Simulation summary

[LAK + Boltzmann transport with a constant mean free path] Ru2Si (space group Pnma), r2SCAN structure, axes b < a < c (remark: not checked against measurements): transverse orbital magnetoresistance Δρ/ρ (averaged over three axes, with field times mean free path at 100 T nm) = 1.7 %, transverse orbital magnetoresistance Δρ/ρ (averaged over three axes, with field times mean free path at 1000 T nm) = 37 %, longitudinal orbital magnetoresistance Δρ/ρ (averaged over three axes, with field times mean free path at 100 T nm) = 0.70 %, longitudinal orbital magnetoresistance Δρ/ρ (averaged over three axes, with field times mean free path at 1000 T nm) = 16 %
[DFT-PBEsol] hydroxylated m-HfO2(-111) surface (OH coverage: 2.3 nm⁻² terminal, 2.3 nm⁻² bridging), band of the O-H stretch of hydrogen-bonded OH bonded to two Hf (the 2nd highest in wavenumber of 3 such; one mode per cell) at the reacting site after the step (O)2HfCl2* + H2O → (O)2HfCl(OH)* + HCl (earlier: HfCl4 binds at O-H and loses Cl as HCl, then the grafted group loses Cl as HCl to another O-H), supercell cross-section 1.3 nm² (remark: such values missed their lab check in r2SCAN+rVV10; the product may have lower forms): harmonic wavenumber = 2673 cm-1
[r2SCAN+rVV10] amorphous SiO2 surface bearing 4.1 OH groups per nm², reaction O-H* + Ru(cymene)(chd) → O-Ru(chd)(cymene·H)* (Ru(cymene)(chd) = (1,3-cyclohexadiene)(p-cymene)ruthenium) at a full inhibitor layer of acetic acid (bound by AcOH + OH* → C2H3O2* + H2O; 3.4 per nm²), simulation cell cross-section 1.45 nm² (remark: not checked against measurements; one patch of a glass that a learned potential made; the slab has a lower form): reaction energy (from the separated reactants to the adsorbed products) = 1.11 eV
[CCSD(T)//ωB97X-D3(BJ)] the gas-phase dissociative ionization e⁻ + ZrOCl2 → ZrOCl⁺ + Cl + 2 e⁻ (remark: not checked against measurements): thermochemical threshold energy at 0 K = 12.23 eV